{"formula": "NbPt3", "sg": "I4/mmm", "xc": "DFT (PBEsol)", "C13 [GPa]": 226.6, "C33 [GPa]": 399.1, "C44 [GPa]": 153.9, "Drude ħω_p (rms average over x, y and z) [eV]": 4.695, "in-plane Drude plasma frequency [eV]": 4.622, "intraband plasma energy for polarisation parallel to the c axis [eV]": 4.836}